Calculated properties

Task: estimate the r2SCAN meta-GGA result for As2CrTi in P-3m1.
Answer: bulk modulus 107 GPa

Task: estimate the r2SCAN meta-GGA result for AgAsS2 in R-3.
Answer: bulk modulus 32 GPa

Q: What does r2SCAN meta-GGA give for KAu4In6 in P-6m2?
A: The bulk modulus is 65 GPa.

Task: estimate the r2SCAN meta-GGA result for CuIrMg3PtY3 in P-6.
Answer: bulk modulus 83 GPa

Q: What does r2SCAN+rVV10 give for C4H18Cl6Hg3N2O2S2 in P-1?
A: The bulk modulus is 25 GPa.

Q: What does r2SCAN meta-GGA give for Cu2GeSSe2 in Imm2?
A: The bulk modulus is 71 GPa.

Task: estimate the r2SCAN+rVV10 result for C10H16N2S4 in P-1.
Answer: bulk modulus 11 GPa

Task: estimate the r2SCAN+U result for Na2Mn(SO4)2·4H2O in P21/c.
Answer: bulk modulus 37 GPa